Calculated properties

Cu3AsS4 (space group P-43m), +2% uniaxial strain along [110], other dimensions held by DFT-r2SCAN (remark: without LO-TO splitting) → ω_max(Γ) 317 cm-1
W3Nb (space group Ama2, #40) by SevenNet-l3i5 (machine-learned potential) → formation energy -0.05 eV atom⁻¹
ZnSm2Y (space group P4mm, #99) by DFT-PBEsol → formation energy -0.16 eV atom⁻¹
LaNi2Ga2 (space group I4/mmm, #139) by DFT-HSE06 → density of states within about 0.2 eV of the Fermi energy 0.666 states/eV per atom
Be4SO3 (space group Amm2), -1% biaxial strain in the (001) plane by optB86b-vdW → elastic strain energy 1.988 meV per atom, average in-plane stress (σxx + σyy)/2 (tensile > 0) -3.320 GPa
YSc2InN (space group P4/mmm) by DFT-r2SCAN → ρλ along the c-axis 21.20 10⁻¹⁶ Ω m²
KLa2NbO6 (space group C2/m, #12), (001) biaxial strain, ε = +2% by HSEsol → cell volume per atom 15.7 Å3/atom
MoRh2 (space group Immm) by DFT-r2SCAN → electron-phonon interaction constant lambda 0.871, average distance an electron travels between collisions at 300 K 3.711 nm
Rb2HOBr (space group P21/m, #11), uniaxial [001] strain of -1% by DFT-HSE06 → computed electronic band gap 5.01 eV
aluminum monoxycarbide (space group I-42d, #122) by B3LYP (remark: doubtful: it includes the strain energy of another functional's geometry) → energy per atom referenced to the P-4m2 structure -0.26 meV per atom
TaRuRhGa (space group F-43m) by DFT (LDA) → density of states within about 0.2 eV of the Fermi energy 0.933 states/eV per atom, mean carrier speed at the Fermi energy 2.521 10⁵ m/s, elastic constant C11 208.7 GPa, elastic constant C12 290.3 GPa, elastic constant C44 99.71 GPa
ZnInAsSe (space group R3m, #160), (0001) biaxial strain, ε = -0.5% by DFT-HSE06 → length of lattice vector a 4.180 Å, c-axis length 20.47 Å, ρ_calc 5.372 g/cc, average nearest-neighbor distance ⟨dNN⟩ 2.504 Å, d_min(As–first shell) 2.446 Å, maximum first-shell bond length around arsenic 2.577 Å
PtCu5 (space group P2/m, #10) by r2SCAN+rVV10 → density of states within about 0.4 eV of the Fermi energy 0.304 states/eV per atom
HP3-silicon disulfide, uniaxial [001] strain of -3% by DFT-PBEsol → elastic strain energy 1.257 meV per atom, applied uniaxial stress (σ > 0 for tension) -0.622 GPa
Sc2N (space group I41/amd, #141) by DFT-PBEsol → room-temperature resistivity 75.1 μΩ·cm
Au2AgGa (space group I4/mmm, #139), lattice fixed to that of Pt2AgGa by DFT-HSE06 → density of states within about 0.2 eV of the Fermi energy 0.234 states/eV per atom
Nb4AsP3 (space group Pmm2, #25), (001) biaxial strain, ε = -3% by LAK → density of states within about 0.2 eV of the Fermi energy 0.146 states/eV per atom
NiAg (space group R-3m, #166) by PBEsol+SOC (remark: doubtful) → total magnetic moment per atom 0.26 Bohr magnetons per atom
BaScB2O6 (space group R-3, #148) by DFT-r2SCAN → computed electronic band gap 0.00 eV
Cu2CdGeS2Se2 (space group C2) by DFT-r2SCAN → formation energy -0.48 eV atom⁻¹
NaBaNb2O6 (space group P4/mmm, #123) by DFT-PBEsol → wavenumber of the lowest-lying optical phonon at the Brillouin zone centre (negative if imaginary) 55.97 cm-1, ρab (phonon-limited, 300 K) 14.08 μΩ·cm, c-axis electron-phonon resistivity at 300 K 13.15 μΩ·cm, electron-phonon interaction constant lambda 0.192, average distance an electron travels between collisions at 300 K 16.29 nm
A15 Zr3Au by DFT-r2SCAN → electron-phonon interaction constant lambda 0.620, average distance an electron travels between collisions at 300 K 3.400 nm
Al3BN2As2 (space group Cm, #8) by DFT-HSE06 → cell volume per atom 13.9 Å3/atom
In5NP4 (space group R3m, #160), uniaxial [0001] strain of +1.5% by GFN1-xTB (tight binding) → elastic strain energy 1.472 meV per atom, applied uniaxial stress (σ > 0 for tension) 1.289 GPa